Relaxed structures from a DFT study of Re on Si's site at the 90° Shockley partial in Si (Fd-3m)

They can include metastable forms and reference structures, such as a clean host or a free molecule. Learned potentials proposed many of the starting structures, and made any amorphous part.

The defect in the dipole's cell (ReSi575, charge +1), relaxed in r2SCAN:
576
Lattice="18.8433 -18.9121 -0.0004 21.0148 18.9121 -0.0003 0 0 15.3992" pbc="T T T"
Si 16.439 -12.999 0.039
Si 23.078 -12.994 0.045
Si 18.658 -12.21 0.035
Si 25.253 -12.16 0.038
Si 11.928 -9.85 0.028
Si 7.477 -6.654 0.049
Si 9.708 -5.786 0.045
Si 31.767 -2.824 0.045
Si 30.716 5.785 0.033
Si 32.941 6.662 0.041
Si 26.258 9.057 0.001
Si 28.496 9.859 0.031
Si 15.162 12.175 0.018
Si 21.754 12.21 0.031
Si 17.335 13.007 0.023
Si 23.97 12.997 0.043
Si 20.999 -16.154 0.095
Si 16.526 -15.362 0.074
Si 9.698 -3.371 0.066
Si 5.065 -2.75 0.103
Si 37.855 -0.4 0.125
Si 35.542 0.383 0.133
Si 35.317 2.751 0.068
Si 8.647 2.895 0.129
Si 30.71 3.351 0.052
Si 4.335 3.565 0.099
Si 17.226 15.364 0.063
Si 23.867 15.357 0.083
Si 19.407 16.165 0.074
Si 2.469 0.4 0.18
Si 4.729 -0.395 0.255
Si 9.091 0.617 0.532
Si 31.067 -0.617 0.642
Si 11.363 0.626 1.424
Si 28.899 -0.673 1.602
Si 15.751 -0.397 1.694
Si 26.387 -3.63 1.834
Si 13.153 -3.474 1.824
Si 19.905 -3.542 1.835
Si 28.588 -2.965 1.822
Si 15.454 -2.743 1.821
Si 22.14 -2.737 1.832
Si 22.402 -0.385 1.786
Si 18.016 0.391 1.76
Si 24.651 0.412 1.755
Si 18.292 2.74 1.817
Si 24.964 2.756 1.847
Si 11.776 2.908 1.783
Si 20.527 3.546 1.834
Si 13.992 3.593 1.802
Si 14.053 5.932 1.842
Si 21.936 -9.856 1.92
Si 15.292 -9.838 1.926
Si 28.52 -9.797 1.868
Si 17.524 -9.057 1.917
Si 24.131 -9.055 1.912
Si 30.739 -6.789 1.867
Si 17.56 -6.692 1.877
Si 24.146 -6.715 1.876
Si 26.348 -5.957 1.857
Si 13.087 -5.855 1.878
Si 19.793 -5.903 1.872
Si 32.904 -5.946 1.934
Si 27.257 3.501 1.864
Si 20.636 5.906 1.868
Si 27.334 5.875 1.898
Si 16.26 6.7 1.862
Si 22.868 6.697 1.881
Si 9.685 6.798 1.861
Si 16.28 9.047 1.896
Si 22.902 9.061 1.915
Si 11.905 9.807 1.867
Si 25.132 9.847 1.93
Si 18.477 9.853 1.908
Si 18.437 12.21 1.943
Si 17.671 -16.147 2.003
Si 19.876 -15.359 2.009
Si 13.084 -13.013 1.971
Si 19.773 -13.002 1.966
Si 15.312 -12.21 1.96
Si 21.973 -12.21 1.962
Si 10.814 -9.025 1.955
Si 10.829 -6.62 1.958
Si 6.32 -5.886 1.978
Si 32.845 -3.599 1.979
Si 6.246 -3.515 2.014
Si 34.985 -2.746 2.004
Si 8.468 -2.649 2.027
Si 31.942 2.684 2.02
Si 5.435 2.767 2.033
Si 34.17 3.527 1.998
Si 7.566 3.659 2.04
Si 7.506 5.99 1.969
Si 29.597 6.624 1.953
Si 29.611 9.032 1.954
Si 25.109 12.218 1.962
Si 20.636 13.003 1.957
Si 20.523 15.362 1.995
Si 22.724 16.151 2.01
Si 1.369 -0.404 2.08
Si 34.578 -0.405 2.14
Si 38.953 0.401 2.054
Si 5.804 0.42 2.2
Si 8.084 -0.313 2.39
Si 32.302 0.352 2.358
Si 12.38 -0.306 3.421
Si 27.987 0.319 3.549
Si 14.678 0.403 3.597
Si 12.03 -2.647 3.741
Si 19.084 -0.4 3.7
Si 25.714 -0.401 3.66
Si 21.336 0.408 3.717
Si 15.001 2.748 3.721
Si 17.225 3.532 3.745
Si 10.772 3.756 3.733
Si 18.634 -9.843 3.848
Si 25.221 -9.831 3.842
Si 20.849 -9.053 3.84
Si 27.419 -9.057 3.797
Si 14.169 -9.047 3.847
Si 14.2 -6.666 3.808
Si 20.881 -6.693 3.804
Si 27.42 -6.739 3.785
Si 29.64 -6.063 3.783
Si 16.455 -5.903 3.798
Si 23.094 -5.893 3.798
Si 29.638 -3.761 3.758
Si 16.556 -3.539 3.754
Si 23.194 -3.536 3.766
Si 18.818 -2.753 3.757
Si 25.411 -2.75 3.751
Si 28.387 2.664 3.772
Si 21.609 2.76 3.763
Si 23.867 3.552 3.775
Si 17.328 5.889 3.781
Si 23.972 5.914 3.807
Si 10.778 6.061 3.774
Si 12.998 6.736 3.772
Si 19.542 6.693 3.796
Si 26.224 6.685 3.824
Si 13.002 9.056 3.792
Si 19.574 9.054 3.828
Si 15.195 9.843 3.818
Si 21.789 9.847 3.843
Si 20.997 -16.155 3.939
Si 16.547 -15.349 3.927
Si 16.45 -12.988 3.89
Si 23.076 -12.997 3.893
Si 18.666 -12.205 3.886
Si 25.251 -12.164 3.888
Si 11.929 -9.846 3.879
Si 7.477 -6.654 3.898
Si 9.708 -5.786 3.895
Si 9.698 -3.37 3.916
Si 31.762 -2.873 3.931
Si 5.066 -2.749 3.948
Si 35.347 2.765 3.935
Si 30.721 3.389 3.92
Si 4.334 3.563 3.946
Si 30.714 5.803 3.896
Si 32.946 6.667 3.894
Si 26.256 9.064 3.855
Si 28.496 9.859 3.879
Si 15.162 12.183 3.851
Si 21.755 12.209 3.875
Si 17.34 13.003 3.873
Si 23.97 12.997 3.89
Si 17.238 15.356 3.919
Si 23.869 15.358 3.927
Si 19.416 16.163 3.929
Si 37.922 -0.394 4.006
Si 2.464 0.399 4.009
Si 35.659 0.406 4.048
Si 8.645 2.895 3.978
Si 4.726 -0.395 4.091
Si 31.307 -0.603 4.357
Si 9.088 0.617 4.382
Si 11.36 0.626 5.274
Si 29.07 -0.617 5.357
Si 15.755 -0.397 5.551
Si 22.416 -0.386 5.64
Si 18.021 0.391 5.625
Si 24.672 0.407 5.607
Si 11.775 2.908 5.633
Si 28.518 -9.803 5.719
Si 30.738 -6.795 5.714
Si 17.561 -6.691 5.729
Si 24.164 -6.696 5.726
Si 13.089 -5.852 5.729
Si 19.793 -5.901 5.725
Si 26.37 -5.928 5.705
Si 26.432 -3.59 5.678
Si 13.154 -3.472 5.675
Si 19.902 -3.541 5.69
Si 28.647 -2.904 5.661
Si 15.456 -2.742 5.675
Si 22.136 -2.737 5.688
Si 18.29 2.742 5.672
Si 24.975 2.753 5.693
Si 20.526 3.546 5.691
Si 27.274 3.491 5.704
Si 13.99 3.594 5.653
Si 14.052 5.933 5.694
Si 20.634 5.907 5.721
Si 27.339 5.871 5.744
Si 16.26 6.697 5.705
Si 22.866 6.699 5.736
Si 9.683 6.794 5.712
Si 16.284 9.041 5.734
Si 11.903 9.802 5.717
Si 13.09 -13.009 5.823
Si 19.783 -12.993 5.817
Si 15.318 -12.206 5.811
Si 21.982 -12.2 5.813
Si 15.294 -9.835 5.777
Si 21.945 -9.845 5.77
Si 17.526 -9.054 5.768
Si 10.816 -9.02 5.806
Si 24.142 -9.041 5.762
Si 10.83 -6.616 5.809
Si 32.917 -5.985 5.788
Si 6.318 -5.884 5.826
Si 32.86 -3.652 5.831
Si 7.503 5.987 5.82
Si 29.595 6.64 5.808
Si 29.61 9.043 5.807
Si 22.9 9.063 5.768
Si 18.48 9.847 5.755
Si 25.13 9.849 5.783
Si 18.446 12.202 5.788
Si 25.106 12.22 5.814
Si 20.643 12.998 5.805
Si 20.539 15.355 5.842
Si 17.692 -16.139 5.856
Si 19.891 -15.349 5.859
Si 6.243 -3.512 5.863
Si 34.989 -2.76 5.853
Si 8.465 -2.648 5.876
Si 1.415 -0.402 5.934
Si 39.029 0.414 5.91
Si 31.959 2.667 5.872
Si 5.43 2.765 5.883
Si 34.18 3.531 5.853
Si 7.562 3.656 5.89
Si 22.735 16.15 5.859
Si 34.62 -0.412 6.008
Si 5.79 0.418 6.048
Si 8.076 -0.313 6.237
Si 32.342 0.326 6.199
Si 12.375 -0.305 7.269
Si 28.084 0.322 7.365
Si 14.67 0.404 7.446
Si 25.787 -0.393 7.495
Si 27.421 -9.052 7.646
Si 27.426 -6.732 7.633
Si 29.645 -6.056 7.628
Si 16.458 -5.9 7.65
Si 23.105 -5.884 7.647
Si 29.655 -3.753 7.602
Si 16.561 -3.536 7.608
Si 23.213 -3.526 7.613
Si 18.825 -2.75 7.614
Si 25.435 -2.735 7.596
Si 12.027 -2.646 7.59
Si 19.109 -0.4 7.56
Si 21.376 0.404 7.584
Si 14.998 2.748 7.571
Si 28.407 2.67 7.618
Si 21.62 2.758 7.615
Si 17.221 3.538 7.596
Si 23.881 3.543 7.627
Si 10.77 3.755 7.584
Si 17.325 5.896 7.632
Si 10.776 6.06 7.625
Si 12.995 6.739 7.624
Si 19.54 6.696 7.647
Si 12.999 9.061 7.646
Si 16.459 -12.982 7.741
Si 23.078 -12.994 7.745
Si 18.674 -12.199 7.736
Si 25.253 -12.161 7.739
Si 11.933 -9.84 7.729
Si 18.641 -9.838 7.698
Si 25.224 -9.827 7.692
Si 14.172 -9.043 7.698
Si 20.856 -9.047 7.691
Si 14.202 -6.663 7.659
Si 20.89 -6.687 7.654
Si 7.474 -6.648 7.747
Si 9.706 -5.784 7.744
Si 30.722 5.814 7.741
Si 23.976 5.908 7.659
Si 26.229 6.676 7.675
Si 32.954 6.675 7.744
Si 19.573 9.055 7.68
Si 26.257 9.059 7.705
Si 15.204 9.814 7.665
Si 21.787 9.849 7.695
Si 28.493 9.868 7.729
Si 15.184 12.142 7.692
Si 21.755 12.21 7.729
Si 17.352 12.989 7.719
Si 23.97 12.998 7.743
Si 20.999 -16.153 7.796
Si 16.563 -15.341 7.778
Si 9.696 -3.369 7.766
Si 31.792 -2.907 7.772
Si 5.066 -2.749 7.802
Si 37.985 -0.394 7.84
Si 35.367 2.77 7.784
Si 8.643 2.895 7.828
Si 30.734 3.401 7.76
Si 4.335 3.565 7.8
Si 17.259 15.341 7.757
Si 23.869 15.358 7.782
Si 19.432 16.157 7.772
Si 2.469 0.401 7.879
Si 35.753 0.42 7.865
Si 4.729 -0.395 7.954
Si 31.358 -0.635 8.182
Si 9.083 0.616 8.231
Si 11.356 0.625 9.123
Si 29.145 -0.6 9.217
Si 15.749 -0.396 9.396
Si 26.449 -3.577 9.525
Si 13.151 -3.472 9.524
Si 19.922 -3.535 9.542
Si 28.663 -2.88 9.5
Si 15.452 -2.741 9.523
Si 22.164 -2.731 9.542
Si 22.49 -0.385 9.504
Si 18.013 0.395 9.464
Si 24.788 0.394 9.486
Si 18.29 2.745 9.519
Si 24.997 2.748 9.547
Si 11.773 2.906 9.483
Si 20.527 3.548 9.537
Si 13.988 3.593 9.502
Si 14.052 5.932 9.543
Si 15.3 -9.829 9.627
Si 21.948 -9.843 9.621
Si 28.519 -9.797 9.57
Si 17.532 -9.049 9.618
Si 24.145 -9.035 9.612
Si 30.735 -6.775 9.57
Si 17.569 -6.685 9.58
Si 24.173 -6.689 9.576
Si 32.939 -6.034 9.622
Si 13.087 -5.852 9.579
Si 19.804 -5.896 9.576
Si 26.379 -5.917 9.554
Si 32.908 -3.718 9.635
Si 27.291 3.478 9.558
Si 20.634 5.909 9.57
Si 27.347 5.862 9.596
Si 16.259 6.699 9.562
Si 22.867 6.699 9.584
Si 29.595 6.651 9.65
Si 9.684 6.798 9.562
Si 16.283 9.043 9.596
Si 22.9 9.063 9.617
Si 11.9 9.817 9.571
Si 18.48 9.847 9.609
Si 25.131 9.848 9.632
Si 18.444 12.201 9.645
Si 17.685 -16.144 9.716
Si 19.886 -15.352 9.714
Si 13.102 -12.999 9.673
Si 19.781 -12.994 9.67
Si 15.326 -12.199 9.661
Si 21.981 -12.199 9.664
Si 10.815 -9.017 9.655
Si 10.829 -6.615 9.658
Si 6.318 -5.884 9.679
Si 6.243 -3.513 9.716
Si 35.016 -2.777 9.688
Si 8.465 -2.649 9.727
Si 31.982 2.702 9.71
Si 5.433 2.767 9.735
Si 34.202 3.543 9.704
Si 7.564 3.659 9.741
Si 7.505 5.991 9.671
Si 29.609 9.05 9.652
Si 25.107 12.219 9.664
Si 20.641 13 9.659
Si 20.534 15.357 9.699
Si 22.731 16.151 9.715
Si 1.399 -0.402 9.802
Si 34.75 -0.415 9.809
Si 39.001 0.407 9.79
Si 5.798 0.42 9.904
Si 32.531 0.386 9.877
Si 8.08 -0.313 10.091
Si 12.375 -0.305 11.119
Si 14.671 0.404 11.294
Si 12.027 -2.646 11.441
Si 19.098 -0.399 11.392
Si 25.931 -0.406 11.394
Si 28.328 0.285 11.354
Si 21.359 0.407 11.403
Si 14.999 2.748 11.42
Si 17.222 3.537 11.446
Si 10.771 3.755 11.433
Si 18.639 -9.841 11.549
Si 25.23 -9.818 11.542
Si 14.172 -9.042 11.547
Si 20.856 -9.046 11.541
Si 27.427 -9.038 11.497
Si 14.202 -6.662 11.508
Si 20.897 -6.685 11.505
Si 27.435 -6.713 11.485
Si 29.648 -6.009 11.487
Si 16.457 -5.9 11.497
Si 23.116 -5.879 11.499
Si 29.635 -3.688 11.474
Si 16.559 -3.537 11.453
Si 23.239 -3.521 11.469
Si 31.825 -2.979 11.544
Si 18.821 -2.75 11.455
Si 25.474 -2.73 11.46
Si 28.441 2.663 11.472
Si 21.62 2.759 11.458
Si 23.883 3.545 11.469
Si 17.325 5.895 11.484
Si 23.977 5.909 11.504
Si 10.777 6.06 11.474
Si 12.997 6.738 11.471
Si 19.54 6.696 11.497
Si 26.231 6.675 11.521
Si 13 9.058 11.492
Si 19.573 9.056 11.532
Si 15.2 9.827 11.527
Si 21.787 9.848 11.545
Si 21.001 -16.152 11.647
Si 16.541 -15.356 11.634
Si 16.448 -12.993 11.594
Si 23.081 -12.99 11.595
Si 18.666 -12.204 11.589
Si 25.256 -12.155 11.589
Si 11.934 -9.836 11.578
Si 7.476 -6.652 11.599
Si 9.707 -5.785 11.595
Si 9.696 -3.37 11.616
Si 30.732 3.432 11.603
Si 30.725 5.832 11.575
Si 32.954 6.681 11.59
Si 26.258 9.057 11.553
Si 28.495 9.862 11.581
Si 15.172 12.16 11.568
Si 21.754 12.21 11.581
Si 17.346 12.992 11.575
Si 23.97 12.997 11.594
Si 17.244 15.343 11.622
Si 23.868 15.357 11.634
Si 19.42 16.158 11.631
Si 5.066 -2.749 11.654
Si 37.923 -0.399 11.725
Si 2.47 0.401 11.734
Si 35.34 2.743 11.651
Si 8.644 2.894 11.678
Si 4.338 3.567 11.65
Si 31.83 -0.679 11.837
Si 4.73 -0.395 11.805
Si 35.653 0.379 11.8
Si 9.087 0.617 12.082
Si 11.359 0.626 12.973
Si 15.751 -0.396 13.243
Si 22.442 -0.387 13.317
Si 18.016 0.393 13.308
Si 24.717 0.396 13.274
Si 11.775 2.908 13.333
Si 28.517 -9.801 13.417
Si 30.729 -6.788 13.411
Si 17.559 -6.695 13.427
Si 24.192 -6.67 13.428
Si 13.087 -5.853 13.428
Si 19.793 -5.903 13.421
Si 26.405 -5.882 13.41
Si 13.152 -3.473 13.374
Si 19.908 -3.542 13.382
Si 26.514 -3.528 13.392
Si 28.738 -2.766 13.414
Si 15.454 -2.742 13.371
Si 22.146 -2.736 13.378
Si 29.422 -0.459 13.376
Si 18.291 2.743 13.367
Si 24.991 2.745 13.387
Si 20.527 3.547 13.383
Si 27.292 3.475 13.402
Si 13.99 3.594 13.352
Si 14.052 5.933 13.392
Si 20.635 5.908 13.419
Si 27.346 5.859 13.44
Si 16.259 6.701 13.413
Si 22.868 6.698 13.431
Si 9.683 6.795 13.41
Si 11.899 9.808 13.413
Si 13.065 -13.037 13.518
Si 19.782 -12.992 13.519
Si 15.299 -12.226 13.51
Si 21.984 -12.195 13.513
Si 15.286 -9.848 13.476
Si 21.954 -9.836 13.471
Si 17.519 -9.062 13.467
Si 10.815 -9.021 13.505
Si 24.154 -9.022 13.462
Si 10.829 -6.617 13.508
Si 32.909 -5.988 13.494
Si 6.319 -5.886 13.529
Si 32.859 -3.654 13.526
Si 34.981 -2.746 13.537
Si 31.881 2.536 13.512
Si 34.116 3.49 13.546
Si 7.504 5.988 13.519
Si 29.601 6.634 13.503
Si 16.281 9.046 13.451
Si 29.612 9.038 13.506
Si 22.901 9.063 13.466
Si 25.132 9.847 13.48
Si 18.478 9.85 13.461
Si 18.44 12.206 13.499
Si 25.108 12.218 13.514
Si 20.639 12.999 13.51
Si 17.683 -16.144 13.563
Si 19.885 -15.351 13.563
Si 6.244 -3.514 13.566
Si 8.466 -2.649 13.577
Si 34.334 -0.444 13.635
Si 38.998 0.406 13.637
Si 5.434 2.766 13.585
Si 7.565 3.657 13.591
Si 20.529 15.355 13.55
Si 22.728 16.149 13.565
Si 1.396 -0.404 13.651
Si 5.798 0.419 13.754
Si 8.081 -0.313 13.941
Re 31.887 0.18 13.942
Si 12.378 -0.306 14.968
Si 27.973 0.324 15.122
Si 14.673 0.404 15.143
Si 19.096 -0.401 15.239
Si 25.71 -0.4 15.219
Si 21.354 0.406 15.247
Si 27.423 -9.049 15.345
Si 20.883 -6.694 15.35
Si 27.429 -6.728 15.335
Si 29.65 -6.055 15.334
Si 16.454 -5.903 15.346
Si 23.098 -5.891 15.344
Si 29.656 -3.75 15.32
Si 16.558 -3.539 15.302
Si 23.204 -3.536 15.307
Si 18.821 -2.753 15.303
Si 25.423 -2.746 15.297
Si 12.028 -2.647 15.29
Si 15 2.747 15.269
Si 21.617 2.758 15.305
Si 17.223 3.536 15.294
Si 23.878 3.545 15.313
Si 10.773 3.757 15.283
Si 17.326 5.893 15.333
Si 10.778 6.062 15.324
Si 12.997 6.74 15.32
Si 19.541 6.696 15.346
Si 12.999 9.061 15.34
Si 18.632 -9.847 15.396
Si 25.225 -9.825 15.391
Si 14.167 -9.05 15.396
Si 20.848 -9.054 15.389
Si 14.2 -6.668 15.357
Si 28.374 2.662 15.351
Si 23.977 5.909 15.352
Si 26.23 6.676 15.366
Si 19.573 9.056 15.382
Si 15.195 9.838 15.377
Si 21.788 9.848 15.395
